DFT results

Within hybrid DFT (HSE06), Cu2SiSeS2 (No. 44) is found to have a magnetization M of 0.00 Bohr magnetons per atom.

orthorhombic Ca2Si was studied in HSE06+D3, where its magnetization M equals 0.00 Bohr magnetons per atom.

InPt5P (No. 123) was studied in DFT (r2SCAN), where its magnetization M equals 0.00 Bohr magnetons per atom.

Within PBE0, Hf2Ba3O7 (No. 139) is found to have a magnetization M of 0.00 Bohr magnetons per atom.

BaZr(PO4)2 (P-3m1) was studied in DFT (r2SCAN), where its magnetization M equals 0.00 Bohr magnetons per atom.

Within r2SCAN+rVV10, BiSc4Te3 (I4/mmm) is found to have a magnetization M of 0.00 Bohr magnetons per atom.

Within r2SCAN+rVV10, GaCdCuS3 (No. 8) is found to have a magnetization M of 0.00 Bohr magnetons per atom.

La4SbTe2 (No. 122) was studied in r2SCAN+rVV10, where its magnetization M equals 0.00 Bohr magnetons per atom.

Within DFT (r2SCAN), wurtzite-derived Zn2SbN3 is found to have a magnetization M of 0.00 Bohr magnetons per atom.

Within hybrid DFT (HSE06), AlCd2AgS4 (No. 121) is found to have a magnetization M of 0.00 Bohr magnetons per atom.

NbLi7O6 (No. 1) was studied in hybrid DFT (HSE06), where its magnetization M equals 0.00 Bohr magnetons per atom.

Within DFT (r2SCAN), Hf4C3N (No. 12) is found to have a magnetization M of 0.00 Bohr magnetons per atom.

Within DFT (r2SCAN), ErPm3 (No. 194) (remark: 4f moments left out) is found to have a magnetization M of 0.00 Bohr magnetons per atom.

Within r2SCAN+rVV10, cubic ZrO2 is found to have a magnetization M of 0.00 Bohr magnetons per atom.

Within hybrid DFT (HSE06), SmB3O6 (No. 15) (remark: 4f moments left out) is found to have a magnetization M of 0.00 Bohr magnetons per atom.

Within r2SCANh, NbNaO3 (No. 161) is found to have a magnetization M of 0.00 Bohr magnetons per atom.

TaLuBa2O6 (No. 225) was studied in DFT (r2SCAN), where its magnetization M equals 0.00 Bohr magnetons per atom.

SnFeMn (No. 164) was studied in DFT (r2SCAN), where its magnetization M equals 0.00 Bohr magnetons per atom.

Within DFT (r2SCAN), double perovskite NbLa2LiO6 is found to have a magnetization M of 0.00 Bohr magnetons per atom.

Within DFT (r2SCAN), BaMg9Cd2 (I41/amd) is found to have a magnetization M of 0.00 Bohr magnetons per atom.

Al6Ag5 (No. 12) was studied in DFT (r2SCAN), where its magnetization M equals 0.00 Bohr magnetons per atom.

MnBr2 (No. 164) was studied in r2SCAN+U+rVV10, where its magnetization M equals 0.00 Bohr magnetons per atom.

Within r2SCAN+rVV10, InSbBr6 (C2) is found to have a magnetization M of 0.00 Bohr magnetons per atom.

Within vdW-DF3-opt2, NbTeSe (No. 156) (remark: the magnetic order is undecided) is found to have a magnetization M of 0.07 Bohr magnetons per atom.

Within DFT (r2SCAN), Cu2CeK2S4 (No. 12) is found to have a magnetization M of 0.00 Bohr magnetons per atom.

Within r2SCAN0, rock-salt RbF is found to have a magnetization M of 0.00 Bohr magnetons per atom.

Within DFT (r2SCAN), Zn2Ni5Si (No. 139) is found to have a magnetization M of 0.00 Bohr magnetons per atom.

Within r2SCAN+U, V4MgO10 (No. 38) is found to have a magnetization M of 0.00 Bohr magnetons per atom.

Within r2SCAN+rVV10, CuNa2P (No. 63) is found to have a magnetization M of 0.00 Bohr magnetons per atom.

Within DFT (r2SCAN), NiYSi2 (No. 63) is found to have a magnetization M of 0.00 Bohr magnetons per atom.

Within DFT (PBEsol), SmNiTl (P-62m) (remark: 4f moments left out) is found to have a magnetization M of 0.00 Bohr magnetons per atom.

Y2BaO4 (No. 62) was studied in DFT (r2SCAN), where its magnetization M equals 0.00 Bohr magnetons per atom.